1. amorphous HfO₂ surface with an F coverage of 6.7 nm⁻², reaction Hf(NMe2)* + F* + HNMe2(g) → Hf(NMe2)2* + HF(g) at a top Hf atom (originally bonded to 5 F and 1 O), surface area of 1.19 nm² per cell: HSE06-D3(BJ)//r2SCAN+rVV10 (remark: not checked against measurements; one patch of a glass that a learned potential made; the surface is metastable, as it has a lower form) reaction energy ΔE for taking up the ligand 0.57 eV
2. α-cristobalite SiO₂(101) with 4.9 F atoms per nm², reaction Si* + F* + H(Me2amd)(g) → Si(Me2amd)* + HF(g) (Me2amd = N,N'-dimethylacetamidinate) at a top Si atom (originally bonded to 3 O and 1 F), surface area of 1.63 nm² per cell: rev-vdW-DF2//r2SCAN+rVV10 (remark: not checked against measurements) reaction energy ΔE for taking up the ligand 0.72 eV
3. amorphous Al₂O₃ surface with an F coverage of 7.2 nm⁻², reaction Al(hfac)* + F* + Hhfac(g) → Al(hfac)2* + HF(g) at a top Al atom (originally bonded to 2 O and 2 F), surface area of 1.11 nm² per cell: RPBE//r2SCAN+rVV10 (remark: not checked against measurements; a state may be metastable; crowded by its periodic images; one patch of a glass that a learned potential made; the surface is metastable, as it has a lower form) reaction energy ΔE for taking up the ligand 0.92 eV
4. fluorinated (1̄11) facet of m-HfO₂ carrying 18.3 F per square nanometre, reaction Hf(OCH3)2* + F* + CH3OH(g) → Hf(OCH3)3* + HF(g) at a top Hf atom (originally bonded to already come out onto the surface, 6.3 Å from its site, and has 6 F), rebuilt surface geometry, in-plane cell area 1.31 nm²: ωB97M-V//r2SCAN+rVV10 (remark: not checked against measurements; includes a rearrangement of the surface; the surface has many rebuilt forms, and lower ones may exist; the surface is metastable, as it has a lower form) reaction energy ΔE for taking up the ligand 0.17 eV
5. ScF3(100) at its sixfold site, reaction ScI* + F* + SiI4(g) → ScI2* + SiFI3(g) at a top Sc atom (originally bonded to 6 F), 1.62 nm² cell: r2SCAN+rVV10 (remark: not checked against measurements) reaction energy ΔE for taking up the ligand -0.47 eV
6. non-crystalline AlF₃, reaction Al* + F* + SiBr4(g) → AlBr* + SiFBr3(g) at a top Al atom (originally bonded to 5 F), surface area of 1.39 nm² per cell: rev-vdW-DF2//r2SCAN+rVV10 (remark: not checked against measurements; one site of one small amorphous model) reaction energy ΔE for taking up the ligand -0.12 eV
7. CoCl2(10-14), reaction Co* + Cl* + Hhfac(g) → Co(hfac)* + HCl(g) at a top Co atom (originally bonded to 5 Cl), 1.49 nm² cell: RPBE//r2SCAN+rVV10 (remark: not checked against measurements) reaction energy ΔE for taking up the ligand 1.07 eV
8. β-phase ZrF₄(100), reaction Zr(HCOO)* + F* + HCOOH(g) → Zr(HCOO)2* + HF(g) at a top Zr atom (originally bonded to 6 F), surface area of 1.54 nm² per cell: ωB97M-V//r2SCAN+rVV10 (remark: not checked against measurements) reaction energy ΔE for taking up the ligand -0.10 eV
9. GaF₃(011̄2), fivefold site, reaction Ga* + F* + C2H6(g) → Ga(C2H5)* + HF(g) at a top Ga atom (originally bonded to 5 F), surface area of 2.01 nm² per cell: HSE06-D3(BJ)//r2SCAN+rVV10 (remark: not checked against measurements; a state may be metastable) reaction energy ΔE for taking up the ligand 1.38 eV
10. fluorinated wurtzite ZnO(10-10), with 11.9 F per nm², reaction Zn(NH2)* + F* + NH3(g) → Zn(NH2)2* + HF(g) at a top Zn atom (originally bonded to 4 F and 1 O), 1.34 nm² cell: HSE06-D3(BJ)//r2SCAN+rVV10 (remark: not checked against measurements; the surface is metastable, as it has a lower form) reaction energy ΔE for taking up the ligand 0.26 eV
11. clean β-Ga₂O₃(010) surface, reaction Ga(acac)2* + Hacac(g) → Ga(acac)3* + H* (on O) at a top Ga atom (originally bonded to 3 O), surface area of 1.37 nm² per cell: HSE06-D3(BJ)//r2SCAN+rVV10 (remark: not checked against measurements; a state may be metastable; crowded by its periodic images; the surface is metastable, as it has a lower form) reaction energy ΔE for taking up the ligand -2.11 eV
12. LaF₃ (0001) surface, reaction La(acac)* + F* + Sn(acac)2(g) → La(acac)2* + SnF(acac)(g) at a top La atom (originally bonded to 9 F), surface area of 1.33 nm² per cell: RPBE//r2SCAN+rVV10 (remark: not checked against measurements; a state may be metastable) reaction energy ΔE for taking up the ligand 0.54 eV
13. HfF4(100), reaction Hf* + F* + Si(CH3)3(OCH3)(g) → Hf(OCH3)* + SiF(CH3)3(g) at a top Hf atom (originally bonded to 6 F), 1.52 nm² cell: RPBE//r2SCAN+rVV10 (remark: not checked against measurements) reaction energy ΔE for taking up the ligand -0.47 eV
14. NiCl2(10-14), reaction Ni(Me2amd)* + Cl* + H(Me2amd)(g) → Ni(Me2amd)2* + HCl(g) (Me2amd = N,N'-dimethylacetamidinate) at a top Ni atom (originally bonded to 5 Cl), 1.44 nm² cell: rev-vdW-DF2//r2SCAN+rVV10 (remark: not checked against measurements; its electronic state is in doubt) reaction energy ΔE for taking up the ligand 0.23 eV
15. adsorbate-free rutile-type SnO₂(110), reaction Sn(CF3COO)2* + CF3COOH(g) → Sn(CF3COO)3* + H* (on O) at a top Sn atom (originally bonded to 5 O), surface area of 1.29 nm² per cell: rev-vdW-DF2//r2SCAN+rVV10 (remark: not checked against measurements; a state may be metastable; sensitive to the slab's thickness) reaction energy ΔE for taking up the ligand -1.26 eV
16. MgCl₂ (101̄4) surface, reaction Mg(NH2)* + Cl* + NH3(g) → Mg(NH2)2* + HCl(g) at a top Mg atom (originally bonded to 5 Cl), surface area of 1.56 nm² per cell: RPBE//r2SCAN+rVV10 (remark: not checked against measurements) reaction energy ΔE for taking up the ligand 0.99 eV
17. Mo(110) with an adatom, reaction Mo(acac)* + Hacac(g) → Mo(acac)2* + 0.5 H2(g) at the added Mo atom (originally bonded to 4 Mo), surface area of 1.75 nm² per cell: r2SCAN+rVV10 (remark: not checked against measurements; a state may be metastable) reaction energy ΔE for taking up the ligand -4.39 eV
18. bare anatase TiO₂(101), reaction Ti(OCH3)2* + CH3OH(g) → Ti(OCH3)3* + H* (on O) at a top Ti atom (originally bonded to 5 O), surface area of 1.55 nm² per cell: HSE06-D3(BJ)//r2SCAN+rVV10 (remark: not checked against measurements; a state may be metastable; the last uptake includes an O atom's return to its site) reaction energy ΔE for taking up the ligand -0.34 eV
19. amorphous HfOF2, reaction Hf(CH3)* + F* + Al(CH3)3(g) → Hf(CH3)2* + AlF(CH3)2(g) at a top Hf atom (originally bonded to 6 F), 1.39 nm² cell: RPBE//r2SCAN+rVV10 (remark: not checked against measurements; one site of one small amorphous model) reaction energy ΔE for taking up the ligand 1.32 eV
20. β-phase ZrF₄(1̄11), reaction Zr(py)* + pyridine(g) → Zr(py)2* (py = pyridine) at a top Zr atom (originally bonded to 6 F), surface area of 1.80 nm² per cell: ωB97M-V//r2SCAN+rVV10 (remark: not checked against measurements; a state may be metastable) reaction energy ΔE for taking up the ligand -1.16 eV
21. CdF₂ (111) surface, reaction Cd* + F* + Hhfac(g) → Cd(hfac)* + HF(g) at a top Cd atom (originally bonded to 7 F), surface area of 1.50 nm² per cell: rev-vdW-DF2//r2SCAN+rVV10 (remark: not checked against measurements) reaction energy ΔE for taking up the ligand 0.13 eV
22. MgF₂ (110) surface, reaction Mg* + F* + Al(CH3)3(g) → Mg(CH3)* + AlF(CH3)2(g) at a top Mg atom (originally bonded to 5 F), surface area of 1.58 nm² per cell: RPBE//r2SCAN+rVV10 (remark: not checked against measurements; a state may be metastable) reaction energy ΔE for taking up the ligand 1.51 eV